Simulation summary

## the reaction Ru(cymene)* + O* → Ru(cyclo[C(C(CH3)2)CHCHC(CH3)CHCH])* + OH* on Ru(10-11), cymene: p-cymene
optB88-vdW//rev-vdW-DF2 results
remark: the same calculation in rev-vdW-DF2 missed its lab check; the barrier may be too low, as DFT didn't follow the whole path
activation barrier from the separately adsorbed reactants: 1.45 eV

## reaction Mo(N(CH3)2)4* + O* → Mo(CH3NCH2)(N(CH3)2)3* + OH* on Mo(321)
rev-vdW-DF2 results
remark: this method missed its lab check
activation barrier from the separately adsorbed reactants: 0.99 eV

## reaction Rh(EtCp)(CO)2* + H* → Rh(CO)2* + EtCpH* on Rh(111), EtCpH: 1-ethylcyclopentadiene
RPBE//rev-vdW-DF2 results
remark: the path may rise further; only an estimate, as no saddle converged
activation barrier from the separately adsorbed reactants: 1.62 eV